DFT results

## GeSb2SeTe3 (Imm2, no. 44)
SevenNet-0 (machine-learned potential) results
V/N: 32.6 A^3/atom

## MgSnN2 (R3m)
PBE+D3(BJ) results
V/N: 14.5 A^3/atom

## PbCdS2 (R-3m)
GGA-PBEsol results
calculated Eg: 0.73 eV

## trigonal tellurium (P3_121, no. 152), [1-100]–[0001] shear strain: +4.5%
r2SCAN+D4 results
strain energy: 7.254 meV per atom
stress in shear: 1.543 GPa

## SrMnOTe (Cmcm, no. 63)
GGA-PBEsol results
density of states within about 0.2 eV of the Fermi energy: 0.325 states/eV per atom
electron spin polarization in an energy window around EF: -21.29 %
maximum local spin moment: 3.012 μ_B

## 21R-carborundum, [0001]–[1-100] shear strain: +6.75%
GGA-PBEsol results
remark: doubtful
electron effective mass: 0.44 m0
measured: unstrained SiC (α, P63mc): electron mass 0.6 m_e (averaged effective mass)

## PbSn (R-3m, no. 166), (10-10) biaxial strain, ε = +1.5%
MACE-MPA-0 (machine-learned potential) results
lowest q = 0 optical phonon frequency ν_opt (minus sign if imaginary): 30.89 cm-1

## InScO3 (C2/m, no. 12), under an applied pressure of 10 GPa
HSEsol results
calculated minimum direct band gap: 4.867 eV